Calculated properties

- Sr4Ti2MoRuO12 (I4/mmm, No. 139): HSE12s (remark: doubtful: the reference from which the result counts may be unsound) Sr2TiRuO6–Sr2TiMoO6 mixing energy (P4/mmm endmembers as reference) -97.61 meV per atom